B2GP-PLYP-D3(BJ)//ωB97X-D3(BJ) gives the gas-phase dissociative ionization e⁻ + SbH2(OEt) → SbH(OEt)⁺ + H + 2 e⁻ (remark: not checked against measurements) a thermochemical threshold at 0 K of 10.18 eV.
DFT-PBEsol gives orthorhombic Pca2_1 ZrO₂ with Y and Sc on 6.25% and 6.25% of the cation sites and compensating V_O on 3.12% of the O sites (0 GPa, Zr₂₈Y₂Sc₂O₆₂ quasirandom supercell, single configuration, single domain, 1-axis on the long axis, 3-axis on the polarization vector as defined from cubic fluorite) (remark: not checked against measurements; a more distorted form of the stress-free polar phase is lower) an e33 of -0.97 C/m2, an e31 of -0.27 C/m2, an e32 of -1.45 C/m2, an e15 of 0.02 C/m2 and an e24 of 0.79 C/m2.
rev-vdW-DF2 predicts that C substituting for one W atom at a depth of 1.5 Å in W(100) (C shifts off the site during geometry optimization) (remark: metastable, as a structure with a displaced host atom lies over 1 eV lower) has a C height above the topmost atoms of the clean surface of 0.29 Å, an off-center displacement of C of 1.77 Å, a minimum C–W interatomic distance of 2.07 Å, a QTAIM charge of C of -1.35 e and a maximum relaxation distance of any host atom of 0.49 Å.
RPBE-D3//r²SCAN+rVV10 predicts that Fe(CO)₅/α-cristobalite SiO₂(101), single-silanol density 4.9 nm⁻² (associative (non-dissociative) adsorption at 0.61 nm⁻²) (remark: the same calculation in r2SCAN+rVV10 missed its lab check) has an E_ads (negative for stable adsorption) of -0.46 eV.
ωB97M-V//ωB97X-D3(BJ) gives the gas-phase dissociative electron attachment e⁻ + Al(iBu)3 → Al(iBu)2 + iBu⁻ (remark: not checked against measurements) a thermochemical threshold at 0 K of 3.46 eV.
ωB97M-V/SMD//B3LYP-D4 predicts that H₂O₂-mediated Mo–O bond scission in the MoO₃ model cluster MoO₂(OH)-OMoO₂OH in water without cleavage of the etchant's O–O bond (plus 3 explicit H2O, etchant conc. 1 M, route beginning with attachment of the incoming group to the metal) (remark: this method missed its lab check; no saddle was found, so a constrained structure stands in for it; includes the metal's uptake of water; the metal may hold too few waters; forms with a further bridge, which can be much lower, were left out) has an electronic energy of the first transition state (Mo-O bond formation) relative to the separated reactants of -42.3 kJ mol⁻¹.
r²SCAN on r²SCAN+rVV10 geometries gives a surface Ru atom (bonded to 9 Ru, and to N of the adsorbate; 1.1 Å below the adsorbate-free surface's top heavy atom) beside the adsorbed product of the step Ti(NMe2)4 → Ti(NMe2)3* + NMe2* on Ru(0001) with one hcp-bound O atom per four top-layer Ru atoms (2×2 periodicity) (adsorption density 0.99 nm⁻²) (remark: the product may have lower forms) an atoms-in-molecules (AIM) charge on Ru in the ground state of 0.15 e and an atoms-in-molecules (AIM) charge on Ru with the core vacancy present and its charge counted of -0.16 e.
HISS predicts that the vacancy-vacancy pair (V_In–V_O) in monoclinic indium gallium zinc oxide (InGaZnO₄) (space group #10) (In and O sites in an ordered cation arrangement, the In site with 6 O neighbours (mean distance 2.19 Å), the O site with 3 In + 1 Zn (mean distance 2.12 Å), net moment of 2 μB in charge state +1 and 1 μB in charge state 0) (remark: one charge is never the lowest (negative U); such values missed their lab check) has a luminescence band width at 0 K for capture of an electron by the defect with charge +1 of 0.53 eV.
r²SCAN ΔSCF on r²SCAN+rVV10 geometries predicts that a C atom (in a molecule with no bond to the surface; bonded to 2 O and C) of intact adsorbed acetic acid on hydroxylated α-Al₂O₃(0001) (15.3 bridging OH/nm²) (adsorption density 0.73 nm⁻²) (remark: not checked against measurements) has a C 1s chemical shift in the initial-state approximation, referenced to carbon bonded to 2 O and one C in the free AcOH molecule of -0.37 eV.
DFT-r2SCAN gives Ta-site Zn in amorphous TaN (averaged over sites) (remark: a learned potential made the glass) an atoms-in-molecules (AIM) charge on Zn of 0.77 e, a Bader volume of Zn of 10.9 Å^3, a Zn magnetic moment of 0.0 μ_B and a nearest-neighbor distance of Zn of 2.00 Å.
DFT-HSE06 predicts that a vacant In site with hydrogen introduced, located close to where amorphous Al₂O₃ meets the (001) face of bixbyite In₂O₃ (3.7 Å deep in bixbyite-phase In₂O₃, relative to interface 1) (remark: one site in one model) has a spin-only total magnetic moment of the supercell, charge state +2 of 2 μ_B, a length of the shortest bond formed by the H atom, with O, charge state +2 of 0.966 Å, an IAO charge of the H atom, charge state +2 of 0.40 e and a peak single-atom spin from Hirshfeld population analysis, on O, in the +2 charge state of 0.88 μ_B.
r²SCAN on r²SCAN+rVV10 geometries gives the reaction Si-O + H2O → Si-OH + H-O of one molecule with one Si-O bond in a-SiOC (9 at.% C, H-free, Si₄₂C₁₀O₆₄ supercell) (one bond chosen as representative, 1.63 Å long, coordination 3 O + 1 C at the attacked Si and 2 Si at the leaving O, angle at that O 139°) (remark: the same calculation in r2SCAN+rVV10 missed its lab check on reaction energies; the glass is a bond-switching model; other bonds change too) a reaction energy relative to the gas-phase molecule and the pristine glass (negative = exothermic) of 0.55 eV.